Task: estimate the vdW-DF3-opt2 result for trigonal Nb₂TiTaC₄ (P3m1, #156).
Answer: theoretical bandgap 0.0 eV

Task: estimate the SOGGA result for rhombohedral Na₄ZnP₂ (R-3m, #166) (on the lattice of Na4ZnAs2).
Answer: theoretical bandgap 0.7 eV